When triclinic Sm2Co(SO4)2(TeO3)2 (P-1) is calculated with r2SCAN+U, the elastic tensor component C44 is 36.3 GPa, the elastic tensor component C55 is 34.6 GPa, the elastic tensor component C66 is 22.2 GPa, the elastic tensor component C14 is 9.2 GPa, the elastic tensor component C15 is -16.0 GPa and the elastic tensor component C16 is 18.1 GPa.
When La2YRhAl3Si2 (Amm2) is calculated with DFT-r2SCAN, the elastic tensor component C11 is 176 GPa, the elastic tensor component C12 is 72.9 GPa, the elastic tensor component C13 is 55.4 GPa, the elastic tensor component C22 is 99.1 GPa, the elastic tensor component C23 is 58.0 GPa and the elastic tensor component C33 is 142 GPa.
We ran DFT-r2SCAN on hexagonal Cu3SeS (P6_3mc) and found that its elastic tensor component C11 is 104 GPa, its elastic tensor component C12 is 77.9 GPa, its elastic tensor component C13 is 69.4 GPa, its elastic tensor component C33 is 117 GPa and its elastic tensor component C44 is 17.7 GPa.
When Sc5CoRh4 (P4/mmm) is calculated with DFT-r2SCAN, the elastic tensor component C11 is 242 GPa, the elastic tensor component C12 is 91.7 GPa, the elastic tensor component C13 is 84.8 GPa, the elastic tensor component C33 is 248 GPa, the elastic tensor component C44 is 59.0 GPa and the elastic tensor component C66 is 60.7 GPa.